Nb5Ge4 [P1] by DFT-r2SCAN => mass density 8.12 g/cm^3, E$_{hull}$ (compound itself excluded from the hull) 89 meV per atom, E$_{coh}$ 5.71 eV per atom, DOS at the Fermi level 0.50 per eV per atom
AsS$_3$ [P1] by r²SCAN+rVV10 => average volume per atom 26.0 Å³/atom
Al$_2$Hf$_2$O$_7$ [Fd$\bar{3}$m], (111) face by DFT-r2SCAN => E$_{surf}$ 0.97 J/m^2
tetragonal rutile SnO$_2$ by DFT-r2SCAN => particle elongation (Gibbs–Wulff construction) 1.31, flatness of the Wulff construction 1, Wulff area fraction of the main facet family 34 %, ⟨γ⟩_Wulff 1.54 J/m^2, 5 nm particle formation energy -1.715 eV per atom, equilibrium crystal shape (ECS) sphericity Ψ 0.93